Simulation summary

CoCuAl₃ intermetallic (No. 156) / DFT-PBEsol / unit-cell edge length a 4.040 Å / c-axis length 4.896 Å / calculated density 4.882 g/cm3 / average nearest-neighbour interatomic distance 2.410 Å